formula  system  method  remark  O K-edge onset energy relative to that of the same atom in the defect-free cell [eV]  shift of the intensity-weighted mean energy of the O K-edge absorption vs. the same atom with the defect absent [eV]
glassy InGaZnO$_4$  O atom (neighbours Ga at 1.97 Å (which has 4 O), Ga at 1.99 Å (4 O), Ga at 2.02 Å (4 O), Zn at 2.20 Å (5 O); 2.43 Å from the defect) at an O vacancy (charge +2; the missing O was bonded to 1 Ga and 2 Zn; nearest metals Zn at 1.9 Å, Ga at 2.1 Å, Zn at 2.6 Å, Zn at 2.8 Å and Zn at 3.3 Å)  r²SCAN with half a core hole  such values missed their lab check; a learned potential made the glass  0.29  -0.14